Q: What does HSE06 hybrid DFT give for monoclinic Ag2 Sc1 Te3 (space group C2/m)?
A: The theoretical band-gap energy is 0.0 eV.

Q: What does HSE06 hybrid DFT give for orthorhombic Cd1 Gd1 Rb1 Te3 (space group Cmcm)?
A: The theoretical band-gap energy is 2.2 eV.

Q: What does HSE06 hybrid DFT give for Sr2ZnSi2O7 (space group P-421m)?
A: The theoretical band-gap energy is 5.8 eV.

Task: estimate the HSE06 hybrid DFT result for BaSrMgWO6 (space group F-43m).
Answer: theoretical band-gap energy 4.3 eV